DFT results

Calculations on a 2D slab of Sn5S7Se3 (Cm) (2-layer-thick film) with PBE+D3(BJ) (remark: doubtful) yield an ionization energy of 6.2 eV.
Calculations on a film, in (101) orientation, of lithium magnesium nitride (about 12 Å thick, with potassium in place of the outermost lithium) with HSE06 yield an ionization energy of 1.8 eV.
With r2SCAN+D4, we obtain for the (11-20) Al2GaAs3 surface (P3m1) (4.0 Å thick film) an ionization energy of 5.7 eV.
Calculations on a 2D slab of BiSbTe3 (C2/m) (2-layer-thick film) with vdW-DF2 yield an ionization energy of 4.9 eV.
With PBEsol, we obtain for the (100) surface of AgCuIn2S4 (I-4) (11.2 Å film) an ionization energy of 5.1 eV.
With PBE, we obtain for a 2D slab of B2PN an ionization energy of 4.9 eV.
Calculations on a sheet of Cd2AsI (P3m1) (2 layers) with PBE+D3(BJ)+SOC (remark: doubtful) yield an ionization energy of 4.0 eV.
With HSEsol, we obtain for the (11-20) Al2PAs surface (R3m) (6.0 Å thick film) an ionization energy of 5.9 eV.
Calculations on the (010) Ge2ScSbTe5 surface (Cm) (11.9 Å thick film) with PBE yield an ionization energy of 4.7 eV.
With HSE06@PBE, we obtain for the (11-20) PtRb2C2 surface (P-3m1) (11.0 Å thick film) an ionization energy of 2.7 eV.
Calculations on the (10-10) w-boron nitride surface (P63mc) (13.2 Å thick film) with PBE yield an ionization energy of 6.4 eV.
Calculations on the (110) chalcopyrite magnesium silicon arsenide surface (I-42d) (10.5 Å thick film) with HSEsol yield an ionization energy of 5.7 eV.